First-principles data

Crystal; Space group; System; Theory; Remark; Result
Hf₂RhZn; P4/mmm, tetragonal; -; HISS; -; "DOS within ~0.2 eV of EF 0.423 states/eV per atom; mean Fermi velocity ⟨vF⟩ 5.529 10⁵ m/s"
Pd₂CuAl₃; P-3m1, trigonal; -; LDA; -; DOS within ~0.2 eV of EF 0.209 states/eV per atom
Ta₂TiB₆; P6/mmm, hexagonal; -; SCAN; -; DOS within ~0.2 eV of EF 0.242 states/eV per atom
TaAu; Cmme, orthorhombic; at 20 GPa; r2SCAN+SOC; -; "DOS within ~0.2 eV of EF 0.629 states/eV per atom; mean Fermi velocity ⟨vF⟩ 5.178 10⁵ m/s"
Y₃RhZn₂; P4/mmm, tetragonal; -; BEEF-vdW; -; DOS within ~0.2 eV of EF 0.756 states/eV per atom
LaAuZn2; R3m; -; rMS-RPBEl; -; "DOS within ~0.2 eV of EF 0.880 states/eV per atom; mean Fermi velocity ⟨vF⟩ 3.780 10⁵ m/s"
NbAuB; P-62m, hexagonal; on the lattice of NbNiB; HISS; -; DOS within ~0.2 eV of EF 0.295 states/eV per atom
InGa₃AsSb₃; Cm, monoclinic; -; vdW-DF-cx; -; DOS within ~0.2 eV of EF 0.409 states/eV per atom
HgSnS2; R-3m; -; HISS; -; DOS within ~0.2 eV of EF 0.042 states/eV per atom
MoNi₃; R-3m, rhombohedral; -; r²SCAN; -; "DOS within ~0.2 eV of EF 1.248 states/eV per atom; mean Fermi velocity ⟨vF⟩ 3.178 10⁵ m/s; spin polarisation near the Fermi level -53.81 %; largest local magnetic moment (spin contribution) 0.732 Bohr magnetons"
TaSnS₂Se₂; P3m1, trigonal; -; r2SCAN+rVV10; -; DOS within ~0.2 eV of EF 0.488 states/eV per atom
ZrHf₂Ru; P4mm, tetragonal; -; r2SCAN+SOC; -; "DOS within ~0.2 eV of EF 0.985 states/eV per atom; mean Fermi velocity ⟨vF⟩ 3.498 10⁵ m/s"
BaMg₂Cu₂; I4/mmm, tetragonal; +1.5% uniaxial strain along [001]; SG4; -; "DOS within ~0.2 eV of EF 0.570 states/eV per atom; uniaxial stress (tension positive) 0.558 GPa"
Ru₂Si; Fm-3m, cubic; -; LAK; -; "DOS within ~0.2 eV of EF 1.075 states/eV per atom; mean Fermi velocity ⟨vF⟩ 4.867 10⁵ m/s"
Ni₂Cd₃; P-3m1, trigonal; -; r2SCAN+rVV10; -; DOS within ~0.2 eV of EF 0.554 states/eV per atom
Mn₂InB₂; Cmmm, orthorhombic; -; BEEF-vdW; -; DOS within ~0.2 eV of EF 0.686 states/eV per atom
Y₂Zn₆In; P-3m1, trigonal; -; PBEsol; -; DOS within ~0.2 eV of EF 0.583 states/eV per atom
ScB2; P6/mmm; on the lattice of AlB2; r²SCAN; -; "DOS within ~0.2 eV of EF 0.245 states/eV per atom; mean Fermi velocity ⟨vF⟩ 6.792 10⁵ m/s"
V₂Nb₂CN₃; Pmm2, orthorhombic; -; HSE06; -; DOS within ~0.2 eV of EF 0.400 states/eV per atom
Ti₂Pd₂LiAg; Amm2, orthorhombic; -; r2SCAN+D3(BJ)-ATM; -; DOS within ~0.2 eV of EF 0.535 states/eV per atom
Pt₅Zn; P4/mmm, tetragonal; -; LDA; -; DOS within ~0.2 eV of EF 1.281 states/eV per atom
Ta₂Mo₃; Fmmm, orthorhombic; -; rev-vdW-DF2; -; DOS within ~0.2 eV of EF 0.574 states/eV per atom
Zr₄PdAu; P4/mmm, tetragonal; -; optB88-vdW; -; DOS within ~0.2 eV of EF 0.569 states/eV per atom
In₂SnBi₂; C2/m, monoclinic; -; r²SCAN; doubtful; DOS within ~0.2 eV of EF 0.354 states/eV per atom